Computed values

HSE06 gives Ga-La co-doped wurtzite AlN with 8.33% Ga and 8.33% La on the cation sites (0 GPa, Al40Ga4La4N48 quasirandom supercell, single configuration, one polar domain) (remark: not checked against measurements) an elastic constant C11 of 334 GPa, an elastic constant C12 of 134 GPa, an elastic constant C13 of 109 GPa, an elastic constant C33 of 333 GPa and an elastic constant C44 of 93 GPa. r²SCAN-D4//ωB97X-D3(BJ) predicts that the gas-phase protolysis SiH2I2 + CH3OH → SiH2IOCH3 + HI (remark: the same calculation in ωB97M-V missed its lab check on activation energies; a lower saddle may exist) has an activation enthalpy at 298 K (from separated reactants, singlet path) of 40.8 kJ/mol. PBEsol + Boltzmann transport with a constant mean free path predicts that Pt2Mo in #71 (r2SCAN-relaxed structure, a < b < c) (remark: the same calculation in r2SCAN missed its lab check; the lattice has imaginary phonons at 295 K in one or more functionals; so anisotropic that a polycrystal's value can lie far from the mean) has an apparent carrier density from the size of the mean Hall coefficient at 295 K of 5.41 ×10²² cm⁻³ and a Hall mobility at 295 K per nm of mean free path of 1.38 cm²/(V s). optB88-vdW//rev-vdW-DF2 predicts that the reaction MoH2Cp2* + H* → MoHCp2* + H2* on Mo(111) (remark: the same calculation in rev-vdW-DF2 missed its lab check; the barrier may be far too high, as the path may not begin at the reactant's lowest pose) has an activation barrier from the separately adsorbed reactants of 1.29 eV. r²SCAN ΔSCF on r²SCAN+rVV10 geometries gives a surface O atom (bonded to 2 H; accepting an H bond from O, donating an H bond to O; 0.4 Å above the adsorbate-free surface's top heavy atom) beside reacted H2O2 (split into O (on Si), OH (on Si) and H2O (with OH from the slab, with no bond to the surface)) on Si0.5Ge0.5(100) with OH and H coadsorbed at the Si and Ge sites, respectively, of every dimer, on alternate sides of the row (adsorbed at an areal density of 0.82/nm²) (remark: one random arrangement of the alloy; other products may be lower) a core-level O 1s binding energy (from the vacuum level of the adsorbate-free surface, calibrated to one measured line) of 537.60 eV. r²SCAN-D4//PBE0-D3(BJ) gives the gas-phase reaction Al(CH3)F2 → AlF + CH3F (remark: the same calculation in ωB97M-V missed its lab check on main-group barriers; the program warned about an electronic state) an activation enthalpy at 298 K (one step) of 420.4 kJ/mol. DD-PBE0 on HSE06 geometries gives an antimony dopant on an aluminum site in alpha-Al2O3 in #167 (charge -1, spin 1/2, about C3 symmetry, nucleus: Al with 6 O at 1.80 to 1.99 Å, 3.94 Å from the atom with the most spin, mean of 3 alike) a quadrupole coupling eQVzz/h of ²⁷Al of -5.35 MHz and a net spin on the atom (in its Voronoi cell) of 0.001 electrons. ωB97M-V//PBE0-D3(BJ) predicts that the gas-phase reaction YF → Y + F (remark: not checked against measurements) has a bond dissociation enthalpy at 298 K of 668.2 kJ/mol, a Gibbs energy of reaction at 298 K and 1 bar of 637 kJ/mol, a Gibbs energy of reaction at 500 K and 1 bar of 615 kJ/mol and a Gibbs energy of reaction at 700 K and 1 bar of 592 kJ/mol. ωB97M(2) with measured sublimation enthalpies and rev-vdW-DF2's formation energy of the solid gives the reaction Mo((CH3)3CN)2(N(CH3)2)2(g) + 2 SiH4(g) → MoSi2(s) + 2 CH3C(CH2)CH3(g) + 2 CH3NCH2(g) + 3 H2(g) + 2 NH3(g) (remark: the same calculation in ωB97M-V missed its lab check) a reaction enthalpy at 298 K of -0.21 eV. LAK + defect scattering theory predicts that a boron interstitial in CoSi2 in #225 (remark: not checked against measurements) has a residual resistivity in the dilute limit of 8.18 μΩ cm per at.%. r²SCAN+rVV10//rev-vdW-DF2 gives the dissociation of adsorbed cyclo[CH2CHCHCHCHCH] into adsorbed C6H6 and H on the Cu(111) surface (remark: the same calculation in rev-vdW-DF2 missed its lab check) an activation barrier from the adsorbed reactant of 0.74 eV. RPBE gives a single Al adatom on Al(111) with Si in a quarter of its top layer (remark: not checked against measurements; the added element's arrangement is assumed) a hopping diffusion barrier in the easiest direction of 0.263 eV and a barrier for exchange with a surface atom of 0.375 eV. transition-state theory on optB88-vdW//r²SCAN+rVV10 (no better than guessing on published processes) predicts that the initial uptake of bis(ethylcyclopentadienyl)ruthenium after the inhibitor hexanethiol (100 Pa; a full layer wherever it stays) on adsorbate-free Cu(111) against model SiOCH (methylated a-SiO2, 2.8 Si-bound CH3 and 1.4 OH per square nanometre) (precursor partial pressure 10 Pa) (remark: r2SCAN+rVV10 missed its lab check on sticking probabilities; first steps on ideal surfaces, not a film's selectivity; one patch of a glass that a learned potential made; the slab may have a lower form; this approach missed its lab check on selectivity; uptake on Cu(111) is rough; uptake on SiOCH may be too high) has a log10 of the uptake rate on Cu(111) over that on SiOCH (250 °C) of -38.4. HISS predicts that substitutional N at the O site in a-InGaZnO with In:Ga:Zn = 3:2:1 (original local environment of the O site: 1 Ga at 1.88 Å, 1 Zn at 1.98 Å, 2 In at 2.36 and 2.58 Å) (remark: a learned potential made the glass; not checked against measurements, and a related check on crystals missed; one site in one model) has a reaction energy of filling the O vacancy (negative if favourable) (from ½N2, charge 0 when empty and -1 when filled, Fermi level at the conduction band minimum) of -1.43 eV and a reaction energy of filling the O vacancy (negative if favourable) (from ½N2, charge +2 when empty and -1 when filled, Fermi level at the conduction band minimum) of -2.01 eV. r²SCAN+rVV10 gives a shorted capacitor of tetragonal (P4mm) BaTiO3 (001) between RuO2-ended SrRuO3(001) electrodes (17 cation planes thick, ending in BaO, cubic perovskite SrRuO3 strained to fit the film, abrupt single-domain model, with Ca in place of all the outermost cations at its top interface, polarized toward the top interface) (remark: the same calculation in HSE06 missed its lab check; sensitive to spin) an electron barrier (interface that the polarization points away from) of 1.11 eV, an electron barrier (interface that the polarization points toward) of 0.36 eV, a hole barrier (interface that the polarization points away from) of 1.10 eV and a hole barrier (interface that the polarization points toward) of 1.85 eV. r²SCAN+rVV10 gives layered hexagonal (held flat) Ga0.75Sc0.25N with compensating vacancies on 2.08% of the cation sites and compensating vacancies on 2.08% of the N sites (zero external stress, random alloy modelled by one Ga35Sc12N47 SQS) a mean Bader charge of Ga of 1.67 e, a mean Bader charge of Sc of 1.89 e and a mean Bader charge of N of -1.73 e. r²SCAN+rVV10 gives 2H-MoS2:Nb (P63/mmc, [Nb] = 7.7×10²⁰ cm⁻³, 4.17% of Mo sites) (neutral impurities arranged periodically in the bulk layered host, at the pure host's r2SCAN+rVV10 lattice constants) (remark: not checked against measurements) a mean linear lattice strain if the cell were freed of -0.057 %, a lattice strain along c if the cell were freed of -0.845 %, a lattice strain perpendicular to c if the cell were freed of 0.338 %, a linear lattice strain per dopant density of -0.74 Å³ and a calculated change in the band gap from the dopants' lattice strain alone of -0.051 eV. r2SCAN gives an In atom (bonded to 5 O; to 6 O without the defect; 2.56 Å from the defect) at interstitial H (charge +1; as a hydroxyl; nearest metals Ga at 2.4 Å, In at 2.6 Å, In at 2.6 Å, In at 2.9 Å and Ga at 3.2 Å) in amorphous 4:1:1 indium-gallium-zinc oxide (remark: not checked against measurements; a learned potential made the glass; without the cell's charged background, about 0.2 eV higher per unit of positive charge; with the core hole its sign may differ) an initial-state In 1s binding-energy shift (relative to its element's mean in the defect-free film) of 0.45 eV and an initial-state In 1s binding-energy shift (relative to the same atom without the defect) of 0.22 eV. HSE06 predicts that a gallium dopant on an indium site complexed with an indium vacancy in bixbyite In2O3 (charge 0, spin 1/2, on the In site with 6 O at a mean 2.19 Å and the In site with 6 O at a mean 2.19 Å, about C1 symmetry, nucleus: In with 6 O at 2.13 to 2.44 Å, 3.28 Å from the atom with the most spin) (remark: the isotropic part lacks core polarization) has a principal ¹¹⁵In hyperfine value (smallest in size) of -30.9 MHz, a principal ¹¹⁵In hyperfine value (middle in size) of -32.8 MHz and a principal ¹¹⁵In hyperfine value (largest in size) of -33.4 MHz. HSE06 predicts that an aluminum dopant on a lanthanum site in hexagonal La2O3 in #164 (charge +1, spin 1/2, about Cs symmetry, nucleus: La with 7 O at 2.32 to 2.67 Å, 2.67 Å from the atom with the most spin) (remark: the isotropic part lacks core polarization) has an isotropic ¹³⁹La hyperfine coupling a of 1.77 MHz and an axial ¹³⁹La hyperfine coupling b (A∥ = a + 2b) of 27.7 MHz. r²SCAN+rVV10 gives a 4-atom Mo cluster on bare AlN(10-10) (lowest heaped or upright form) a shortest Mo-Mo distance within the cluster of 2.10 Å, a shortest distance to a surface N atom of 2.26 Å, a net Bader charge on the cluster of 0.16 e, a net Hirshfeld spin moment on the cluster of 0.0 μB and an adhesion energy against the free cluster frozen in this shape (positive if bound) of 6.99 eV. optB88-vdW//rev-vdW-DF2 gives the CH3OH adsorbate on Ru(0001) precovered with ethylcyclopentadienyl at an areal density of 1.9 nm⁻² (lateral cell area: 1.59 nm²) (remark: the same calculation in rev-vdW-DF2 missed its lab check on clean surfaces; the clean surface's cell may differ in width; it binds differently on the clean surface) a change in adsorption energy from the clean surface (positive if weaker) of 0.15 eV. ωB97M-V//ωB97X-D3(BJ) gives gaseous Ir(CO)(PF3) (name: carbonyl(trifluorophosphine)iridium) (remark: not checked against measurements) a vertical ionization energy of 8.39 eV. HSE06 gives Ga on Ce's site in ceria (CeO2) in Fm-3m a distance from the Ga atom to its nearest neighbour, O (charge -1) of 1.95 Å and a displacement of the Ga atom from the lattice site (charge -1) of 0.00 Å.